Computed values

[DFT-HSE06] tetragonal Cu2 Ni1 Ti5 (I4/mmm, #139): E_form = 0.1 eV atom⁻¹
[r²SCAN-L] cubic In1 Nb1 V4 (F-43m, #216), neutral antisite vanadium on the niobium sublattice, cell size N_atoms = 24: density of states N(E) averaged over approximately EF ± 0.4 eV = 1.273 states/eV per atom
[DFT-PBEsol] potassium manganate(VII), (001) thin film, ≈11-Å-thick layer: electron affinity χ = 5.6 eV
[DFT-HSE06] hexagonal B4 Mn1 Ta1 (P6/mmm, #191), neutral boron vacancy (VB), cell size N_atoms = 48 (remark: doubtful): total magnetization of the cell = 1.456 μ_B
[PBEsol+DMFT] NbVO5 (P4/nmm), neutral O vacancy (next to 1 Nb), 28-atom cell: max. long-lived d moment (PM state) = 0.273 μ_B, largest unscreened (instantaneous) d-shell local moment = 1.498 μ_B
[DFT-HSE06] wolframite-type gallium orthotantalate (P2/c, #13), gallium-site platinum (PtGa), 1 of 4 replaced: cell parameter a = 4.604 Å, b lattice parameter = 5.657 Å, c = 5.004 Å, average bond length at the dopant site (6 nearest neighbors) = 2.082 Å, volume change per atom = 2.521 %
[DD-PBE0] SrBiVO5 (P-1): calculated widest DOS gap near the Fermi level EF = 4.920 eV, calculated energy separation between the highest filled and lowest empty states = 4.920 eV
[DD-RSH-CAM] tetragonal F4 Pb1 Pd1 (I4/mcm, #140), palladium-site copper (CuPd), 1 of 4 replaced: calculated widest DOS gap near the Fermi level EF = 5.667 eV, calculated energy separation between the highest filled and lowest empty states = 5.667 eV, total magnetization of the cell = 1 μ_B, maximum atom-resolved spin moment = 0.914 μ_B
[SevenNet-l3i5 (machine-learned potential)] tetragonal Ni4 Rh3 (I4/mmm, #139): single-crystal elastic constant C44 = 135.1 GPa, Poisson's ratio (Hill) = 0.348, polycrystalline longitudinal sound velocity = 5.844 km/s, vt (polycrystal) = 2.822 km/s, Debye temperature ΘD from the average sound velocity = 407.2 K
[DFT-r2SCAN] trigonal ordered In0.375Ga0.125Al0.5N (P3m1, #156), neutral nitrogen vacancy (VN) (site 7 of 8), cell size N_atoms = 48: mean radial displacement of the defect's first coordination shell (positive outward) = 0.040 Å, displacement d_max of the most displaced host atom = 0.611 Å
[LAK] orthorhombic magnesium telluride (Pmmn, #59), (010) surface, t_film = 21.0 Å (remark: doubtful: it includes the strain energy of another functional's geometry): E_surf = 0.3 J/m2
[DFT-HSE06] tetragonal Mo1 Ta7 (P4/mmm, #123), molybdenum-site tungsten (WMo), 1 of 4 replaced: density of states N(E) averaged over approximately EF ± 0.4 eV = 0.978 states/eV per atom
[MACE-MPA-0 (machine-learned potential)] BaHf4S8 (R-3m), neutral S vacancy (site 2 of 2), 26-atom cell, from the pure elements: E_form = 4.1 eV
[DFT-PBEsol] Ba2Ti2O5 (P4/mmm): density of states N(E) averaged over approximately EF ± 0.4 eV = 0.379 states/eV per atom
[DFT (LDA)] orthorhombic As1 Ca1 Mg1 Sb1 Sr1 (Cmc21, #36), (100) surface, t_film = 9.0 Å (remark: doubtful: it includes the strain energy of another functional's geometry): E_surf = 0.9 J/m2
[rMS-RPBEl] trigonal C1 Hf2 N4 (P-3m1, #164), (10-11) surface, t_film = 8.5 Å (remark: doubtful: it includes the strain energy of another functional's geometry): E_surf = 0.8 J/m2
[DFT-HSE06] monoclinic Na2 Ni1 O3 (C2/m, #12): cell parameter a = 5.118 Å, b lattice parameter = 8.879 Å, c = 5.568 Å, ρ_calc = 4.226 g/cm³, mean nearest-neighbour (NN) spacing = 2.007 Å, lattice parameter β (conventional cell) = 108.5 degrees
[HSE12s] Au3SnBi3 (R-3): calculated energy gap = 0.0 eV
[DFT-HSE06] orthorhombic iron(III) arsenate (Pmn21, #31), (100) surface, t_film = 5.8 Å (remark: not the ground state): net magnetic moment μ = 0.8 μ_B/atom
[HISS] B1 indium(III) arsenide, neutral antisite indium on the arsenic sublattice (InAs), cell size N_atoms = 32: density of states N(E) averaged over approximately EF ± 0.4 eV = 0.341 states/eV per atom
[DFT-r2SCAN] monoclinic La2 Mg1 Y1 (C2/m, #12), neutral yttrium vacancy (VY), cell size N_atoms = 32: mean radial displacement of the defect's first coordination shell (positive outward) = -0.028 Å, displacement d_max of the most displaced host atom = 0.300 Å
[PET-OMat-S+D3(BJ) (machine-learned potential)] trigonal I2 La2 Sn1 (P-3m1, #164), two-dimensional (2D) nanosheet, layer count 3: cleavage energy = 0.2 J/m2
[r²SCAN+rVV10] Pd3Ni3Ge2Si (P-62m), (10-10) surface, 21.5 Å film (remark: doubtful: it includes the strain energy of another functional's geometry): E_surf = 1.9 J/m2
[EAM (force field)] monoclinic Co3 Cu1 Pt2 Ti2 (Pm, #6): bulk elastic modulus = 168 GPa
[DFT-HSE06] InGa5AlP7 (Imm2), neutral Ga vacancy (site 3 of 5), 28-atom cell: calculated widest DOS gap near the Fermi level EF = 1.415 eV, calculated energy separation between the highest filled and lowest empty states = 0.000 eV
[DFT-r2SCAN] monoclinic ordered ScSi0.25Ge0.75 (Cm, #8): E_form = -0.9 eV atom⁻¹
[vdW-DF-cx] Au2In (Cmc21), (100) surface, 8.8 Å film (remark: doubtful: the cells may differ in a second way, such as a distortion that only some of them made, so their differences needn't come from the stated change): density of states N(E) averaged over approximately EF ± 0.2 eV = 0.394 states/eV per atom
[DFT-PBEsol] rhombohedral Ba1 F6 Re1 (R-3m, #166), rhenium-site bismuth (BiRe), 1 of 8 replaced: total magnetization of the cell = 20 μ_B, maximum atom-resolved spin moment = 1.636 μ_B
[WC] tetragonal Bi2 Ca1 Pd4 (P42/mnm, #136), (100) surface, t_film = 4.0 Å: density of states N(E) averaged over approximately EF ± 0.2 eV = 0.864 states/eV per atom
[DFT-HSE06] tetragonal F2 O1 Pb2 (P42/nmc, #137), (100) surface, t_film = 12.3 Å: electron affinity χ = 2.7 eV
[DFT-PBEsol] tetragonal Hf1 Mn2 Pt9 (P4/mmm, #123), neutral platinum vacancy (VPt) (site 2 of 4), cell size N_atoms = 24: density of states N(E) averaged over approximately EF ± 0.4 eV = 0.688 states/eV per atom, spin polarisation near the Fermi level = 31.84 %, total magnetization of the cell = 16.39 μ_B, maximum atom-resolved spin moment = 3.856 μ_B
[DFT-PBEsol] orthorhombic ordered Ta1.5Nb0.5Ga (Amm2, #38): E_form = -0.2 eV atom⁻¹